1. YLiSi (P-62m): r2SCAN (remark: doubtful: it includes the strain energy of another functional's geometry) ΔHf -0.68 eV per atom
2. MoSeTe, two-dimensional crystal, +1.5% biaxial strain in its plane: PET-MAD-S 1.6 (machine-learned potential) strain-induced change in total energy 5.389 meV atom⁻¹, mean in-plane stress (σxx + σyy)/2 (negative in compression) 1.642 N/m
3. In3Ga2Sb4As (Imm2): PBE (remark: doubtful: it includes the strain energy of another functional's geometry) ΔHf -0.11 eV per atom
4. AlBN2 (R3m): r2SCAN+SOC volume 8.2 Å3/atom
5. ScFe5 (P6/mmm): MACE-MPA-0 (machine-learned potential) polycrystalline shear modulus in the Voigt-Reuss-Hill approximation 79.57 GPa, aggregate Young's modulus Y (VRH) 196.7 GPa, C11 220.1 GPa, C12 67.70 GPa, C13 72.41 GPa, C33 255.1 GPa
6. FeAlO3 (R-3): LDA maximum site-projected spin moment 4.063 Bohr magnetons
7. CsPbFBr2 (P4/mmm), -2.25% uniaxial strain along [110], other dimensions held: LDA hole effective mass (harmonic mean over directions) 0.144 m0, strain-induced change in total energy 2.589 meV atom⁻¹, uniaxial tensile stress (negative in compression) -1.006 GPa
8. Pb2Ge2SeTe3 (Pmmm): MACE-MPA-0 (machine-learned potential) volume 30.4 Å3/atom